{"compound": "rhombohedral tristrontium dibismuthide", "space_group": "#148", "method": "r2SCAN", "volume [Å³/atom]": 40.5}
{"compound": "tetragonal CrRh₄", "space_group": "#87", "method": "r2SCAN", "volume [Å³/atom]": 13.7}